compound  space group  method  result
monoclinic Gd$_6$C$_3$Cl$_5$  C2/m  r2SCAN meta-GGA  nearest-neighbour bond length d(Gd–C) 2.45 Å; nearest-neighbour bond length d(Gd–Cl) 2.70 Å
tetragonal intermetallic Ba$_2$Bi  I4/mmm  r2SCAN+rVV10  R(450 nm) 38 %; R(550 nm) 40 %; R(633 nm) 37 %; R(650 nm) 36 %
RhPtAg  P4/nmm  r2SCAN meta-GGA  absorption cross section per unit volume of a small sphere in water from 400 to 700 nm 11 μm²/μm³; absorption cross section per unit volume of a small sphere in water from 700 to 1350 nm 2.2 μm²/μm³
triclinic TlHgV$_2$Br$_8$ (thallium mercury vanadium bromide)  P1  r2SCAN+U+rVV10  theoretical E$_g$^dir 0.94 eV; theoretical energy gap including spin-orbit interaction 0.29 eV
triclinic Ag$_3$Cr(NH$_3$)$_6$(CN)$_6$·2H$_2$O  P$\bar{1}$  r2SCAN+rVV10  O quadrupolar coupling constant C$_Q$ (absolute value) 8.80 MHz; highest O NQR frequency 2.40 MHz
tetragonal FrBa$_2$Cr$_2$F$_{11}$ (francium barium chromium fluoride)  I4/mmm  r2SCAN+U shifted to the HSE06 gap  RI at 589 nm (polarization ⊥ c) 1.53; refractive index along the c axis at 589 nm 1.52
hexagonal La$_2$RhAs$_2$ (lanthanum rhodium arsenide)  P6$_3$/mmc  r2SCAN+rVV10  La 5d projected DOS at the Fermi level (states/eV per La atom) 0.31; La 4f projected DOS at the Fermi level (states/eV per La atom) 0.059; Rh 4d projected DOS at the Fermi level (states/eV per Rh atom) 1.51; As 4s projected DOS at the Fermi level (states/eV per As atom) 0.010; As 4p projected DOS at the Fermi level (states/eV per As atom) 0.49
orthorhombic intermetallic La$_3$Ni$_3$Zn  Cmcm  r2SCAN meta-GGA  interband imaginary permittivity ε″ at 3 eV 14; interband imaginary permittivity ε″ at 5 eV 4.9
FePt6Zn  P4/mmm  r2SCAN meta-GGA  compression modulus 241 GPa
Zr2Ni6Zn  P-3m1  r2SCAN meta-GGA  mean atomic volume 13.2 Å^3/atom
orthorhombic intermetallic Sc$_6$Ni$_5$Rh  Cmmm  r2SCAN meta-GGA  density of states at the Fermi level 0.63 per eV per atom
C10H8CdN2O2S2  P21/c  r2SCAN+rVV10  mean atomic volume 11.2 Å^3/atom